Within r2SCAN+rVV10, the band of the wag of BH2 bonded to Si (one mode per cell) at the reacting site after the step BH3(g) → BH2* + H* (at two neighbouring top atoms (bare Si and bare Si)) on otherwise hydrogen-terminated Si(111) surface (supercell cross-section 1.2 nm²) (remark: the product may have lower forms) is found to have a harmonic wavenumber of 878 cm-1 and a harmonic wavenumber with D in place of H of 699 cm-1.

Ge-O bond breaking in the cluster Ge(GeH3)(OH)2-OGeH3, modelling the native oxide of germanium, by HF in aqueous solution (extra explicit waters: 3, etchant: 1 M, mechanism: associative) was studied in ωB97M-V/C-PCM//B3LYP-D4 (remark: this method missed its lab check; in ωB97M-V/SMD it lies below a neighboring minimum, so is no barrier from that side), where its Gibbs energy of the second transition state relative to the separated reactants (2 H transfers, 25 °C) equals 42.5 kJ/mol and its Gibbs energy of the third transition state relative to the separated reactants (H transfer, 25 °C) equals 37.2 kJ/mol.

the reaction 7 HfSi(s) + SiH3N(CH3)2(g) → 4 HfSi2(s) + 2 HfC(s) + HfN(s) + 9/2 H2(g) was studied in rev-vdW-DF2 (remark: not checked against measurements), where its electronic reaction energy equals -2.28 eV, its reaction free energy with each gas at 1 bar (200 °C) equals -4.82 eV, its reaction free energy with each gas at 1 bar (300 °C) equals -5.18 eV and its reaction free energy with each gas at 1 bar (400 °C) equals -5.56 eV.

Within ωB97X-D3(BJ), the oxidative addition reaction RhCl(CO)2 + SiHCl3 → RhH(SiCl3)Cl(CO)2 in the gas phase is found to have a reaction entropy at 298 K and 1 bar of -174.7 J/(mol K) and a zero-point contribution to the reaction enthalpy of 1.6 kJ/mol.

Within LAK on r2SCAN geometries, an O atom (bonded to 2 In and 1 Zn; 3.47 Å from the defect) at interstitial H (charge +1; as a hydroxyl; nearest metals Zn at 2.3 Å, Ga at 2.6 Å, In at 2.6 Å, In at 2.7 Å and Ga at 2.9 Å) in amorphous multicomponent oxide with In, Ga and Zn cations in a mole ratio of 2:3:1 (remark: such values missed their lab check; a learned potential made the glass) is found to have a quadrupole coupling C_Q of ¹⁷O of -2.29 MHz.

Within DFT (r2SCAN), the Ge_Ga–N_i pair in GaN (charge +1, C1 but nearly Cs symmetry, local vibrational mode: the 3rd highest of 4, mostly of atoms other than the defect's N) (remark: may lie within the host's longitudinal optical band) is found to have an isotope shift of the harmonic wavenumber (¹⁵N in place of ¹⁴N at the defect's N) of -1.7 cm-1 and an isotope shift of the harmonic wavenumber (¹⁵N in place of ¹⁴N at an N 1.34 Å from the defect's N) of -19.3 cm-1.

interstitial H in amorphous In-Hf-Zn oxide (In:Hf:Zn = 3:1:2) (145-atom sample no. 1) was studied in HSE06 (relaxed in HSE06) + transition-state theory with r2SCAN prefactors (remark: a learned potential made the glass; the activation energy is too high, to judge by measurements on In-Ga-Zn oxides), where its activation energy of the defect's diffusivity (charge +1, 100 to 400 °C) equals 1.13 eV and its log10 of the diffusivity's Arrhenius prefactor in cm²/s (charge +1, 100 to 400 °C) equals -2.0.

A Ga atom (bonded to 4 O; to 5 O without the defect; 2.60 Å from the defect) at an O vacancy with one H 2.3 Å away (charge -1; as H on metal; the missing O was bonded to 1 In and 2 Ga; the metals nearest to the vacant site are Ga at 1.5 Å, Zn at 1.6 Å, Zn at 2.3 Å, Ga at 2.5 Å and Ga at 3.0 Å) in a-InGaZnO4 was studied in DFT (r2SCAN) (remark: such values missed their lab check; a learned potential made the glass; metals trap two of the electrons, and in HSE06 such forms are almost never as stable as charge +1), where its quadrupole coupling C_Q of ⁷¹Ga equals 29.0 MHz and its field-gradient asymmetry η equals 0.36.

Within RPBE, TaSi2 (space group P6222) (C40-type structure, fully relaxed shear deformation in the (0001)[01-10] system) (remark: not checked against measurements) is found to have an engineering shear strain at the peak stress of 18.5 %.

Within rev-vdW-DF2//r2SCAN+rVV10, the ligand transfer F* + B(CH3)3 → CH3* + BF(CH3)2, which hands CH3 to a top Zn atom (originally bonded to 5 F) on ZnF2(110) slab (1.65 nm^2 surface supercell) (remark: not checked against measurements) is found to have an adsorption energy before reaction (negative if bound) of -0.59 eV, a reaction energy (from the separated reactants to the separated products) of 0.46 eV, a reaction energy (from the separated reactants to the adsorbed products, before desorption) of -0.17 eV and a desorption energy of the gaseous product of 0.63 eV.

Within r2SCAN+rVV10//rev-vdW-DF2, Al(C2H5)3* on Al/Ir-terminated IrAl(110) with Ir* preadsorbed at 15.6 nm⁻² (cell cross-section 1.02 nm^2) (remark: the same calculation in rev-vdW-DF2 missed its lab check on clean surfaces; a bond is so stretched that an adsorbate may be little more than its pieces; an adsorbed state may be short-lived; it may split as it lands) is found to have an adsorption energy (negative if bound) of -3.63 eV.

Within r2SCAN-D4/SMD//B3LYP-D4, H3PO4 attack on the Sb-O bond of Sb(OH)2-OSb(OH)2 in water, Sb(OH)2-OSb(OH)2 being a cluster model of the native oxide of an III-V compound of Sb (3 additional explicit water molecules, 1 M etchant, associative pathway, not the lowest path found) (remark: this method missed its lab check; rough, as a constrained structure stands in for a saddle) is found to have a Gibbs energy barrier at 25 °C (largest rise from the reactants or any minimum reached first) of 29.1 kJ/mol.

Within DFT (r2SCAN), an interstitial W atom in a-SiOₓ (x = 1.5) (in the +3 charge state, mean over the most stable site of each cell) (remark: the glass is a bond-switching model; charge or spin leaves the guest in some cells) is found to have a net spin moment of 1 μB.

Within B2GP-PLYP-D3(BJ)//ωB97X-D3(BJ), the gas-phase ion-pair formation e⁻ + MgCp(OtBu) → Mg(OtBu)⁺ (rearranged) + Cp⁻ + e⁻ (remark: not checked against measurements) is found to have a thermochemical threshold energy at 0 K of 8.82 eV.

HfS2 (P-3m1) with N on 2.08% of the S sites (6.2×10²⁰ cm⁻³) (bulk layered crystal, periodic array of neutral dopants, at the undoped r2SCAN+rVV10 lattice, no spin-orbit coupling) was studied in HSE06 on r2SCAN+rVV10 geometries (remark: this method missed its lab check), where its theoretical change in the band gap (undoped host with as many holes in jellium) equals -0.005 eV, its optical effective mass (undoped host with as many holes in jellium) equals 0.797 m_e and its unscreened plasma energy (undoped host with as many holes in jellium) equals 1.04 eV.

An H atom (of a hydroxyl; nearest O at 0.971 and 2.17 Å; its O has Ga at 1.87 Å (which has 4 O), Zn at 2.16 Å (5 O)) at interstitial H (charge -1; as a hydroxyl; nearest metals Ga at 2.3 Å, Zn at 2.6 Å, Zn at 2.7 Å, Ga at 2.7 Å and Ga at 3.4 Å) in amorphous Ga-Zn oxide (Ga:Zn = 1:5) was studied in DFT (r2SCAN) (remark: such values missed their lab check, which had only other elements; a learned potential made the glass; metals trap two of the electrons, and in HSE06 such forms are almost never as stable as charge +1), where its quadrupole coupling C_Q of ²H equals 0.283 MHz and its field-gradient asymmetry η equals 0.05.

Within DFT (r2SCAN), substitutional V on the Zr site in amorphous Cu50Zr50 (averaged over the different sites) (remark: a learned potential made the glass) is found to have a Bader charge of V of 0.38 e, a Bader volume of V of 15.5 Å³, a magnetic moment of V of 2.40 μB and a distance from V to its nearest atom of 2.73 Å.

Within LAK on r2SCAN geometries, an In atom (neighbours O at 2.06, 2.11, 2.19 and 2.33 Å; nearest metal In at 3.26 Å; 1.96 Å from the defect) with the most spin in its sphere at an O vacancy with one H 3.3 Å away (charge 0; as H on metal; the missing O was bonded to 1 In and 2 Zn; the metals nearest to the vacant site are In at 2.0 Å, In at 2.0 Å, In at 2.6 Å, In at 2.7 Å and In at 3.8 Å) in amorphous indium zinc oxide with an atomic In:Zn ratio of 2:1 (remark: not checked against measurements; a learned potential made the glass; it may ionize in a larger cell; the isotropic part lacks core polarization; this form is never the stable one in HSE06) is found to have an isotropic ¹¹⁵In hyperfine coupling of 1752 MHz, a principal ¹¹⁵In hyperfine value (smallest in size) of 1682 MHz, a principal ¹¹⁵In hyperfine value (middle in size) of 1686 MHz and a principal ¹¹⁵In hyperfine value (largest in size) of 1887 MHz.

An O atom (in CH4GaO; bonded to H and Ga, and to Zn of the surface) of the adsorbed product of the step O-GaMe2* + H2O → O-GaMe(OH)* + CH4 (earlier: GaMe3 binds at O-H and loses Me as CH4) on hydroxylated (0001) surface of wurtzite ZnO with 5.6 bridging OH groups per nm² (coverage 0.92 × 10¹⁴ cm⁻²) was studied in PBEsol ΔSCF on r2SCAN+rVV10 geometries (remark: its lab check passed, but had no case like this; the slab has an unscreened polarization field; the slab's own field lowers the top's lines by roughly 0.2 eV against the substrate's; the product may have lower forms), where its core-level O 1s binding energy (from the vacuum level of the adsorbate-free surface, calibrated to one measured line) equals 535.05 eV and its core-level O 1s binding-energy shift (relative to the substrate's own line) equals 1.53 eV.

a shorted capacitor of tetragonal (P4mm) BaTiO3 (001) between Rh-ended RhAl(001) electrodes (17 cation planes thick, ending in BaO, CsCl-type RhAl strained to fit the film, abrupt single-domain model) was studied in PBEsol in Quantum ESPRESSO on r2SCAN+rVV10 geometries (remark: the same calculation in HSE06 missed its lab check; the electrode is strained by up to 5.7%), where its electron barrier (interface that the polarization points away from) equals 0.31 eV, its electron barrier (interface that the polarization points toward) equals 0.43 eV, its hole barrier (interface that the polarization points away from) equals 1.52 eV and its hole barrier (interface that the polarization points toward) equals 1.39 eV.

CuAl2 (space group I4/mcm) (C16-type structure, tensile axis [001], uniaxial stress state) was studied in DFT-PBEsol (remark: not checked against measurements; the structure may change to another form before the highest stress; the functionals may not fail in the same way), where its engineering tensile strain at the peak stress equals 11.2 %.

The band of the scissor of NH2 bonded to Si (6 modes per cell) at the reacting site before the step N-H* + HfBr4 → N-HfBr3* + HBr on (0001)-oriented β-Si3N4 with 6.0 NH2 and 6.0 NH surface species per nm² (supercell cross-section 1.5 nm²) was studied in r2SCAN+rVV10 (remark: such values missed their lab check in r2SCAN+rVV10), where its harmonic wavenumber of the band's lowest mode equals 1522 cm-1, its harmonic wavenumber of the band's highest mode equals 1538 cm-1, its harmonic wavenumber (as seen by a field normal to the surface) equals 1537 cm-1 and its harmonic wavenumber (as seen by a field parallel to the surface) equals 1524 cm-1.

Within LAK on r2SCAN geometries, an O atom (bonded to 2 Ga and 1 Zn; 3.55 Å from the defect) at an O vacancy (charge 0; the missing O was bonded to 1 Ga and 3 Zn; nearest metals Zn at 1.5 Å, Zn at 1.6 Å, Zn at 1.9 Å, Ga at 1.9 Å and Zn at 3.7 Å) in amorphous Ga-Zn oxide (Ga:Zn = 1:1) (remark: such values missed their lab check; a learned potential made the glass; the sign means little, as η is near 1) is found to have a quadrupole coupling C_Q of ¹⁷O of -4.22 MHz.

Within rev-vdW-DF2, the MoOCl2–O bond-breaking step MoO2Cl2* → MoOCl2* + O* on Si-terminated t-MoSi2(112) with 6.5 CH3 nm⁻² preadsorbed (cell cross-section 1.24 nm^2) (remark: this method missed its lab check on clean surfaces' barriers; the surface itself rearranges; the layer rearranges into a higher form than its reference, and a lower one may exist; it may split as it lands; the layer has a lower arrangement that the search missed; may include a further rebuilding of the surface) is found to have an activation barrier from the adsorbed reactant of 0.56 eV.